crystal & theory & closest I(ads)–Cu(surf) contact [angstrom] \\
\hline
I(ads) on Cu(111) & rev-vdW-DF2 & 2.68 \\